Calculated properties

Compound; Case; Functional; Remark; Zr-site ECoN; Maximum deviation of zirconium from its ideal crystallographic position [Å]; Maximum deviation of oxygen from its ideal crystallographic position [Å]
perovskite polymorph of CaZrO₃; (001) film at -1% biaxial strain, space group P21/m; r2SCAN+rVV10; not checked against measurements; 6; 0.00; 0.67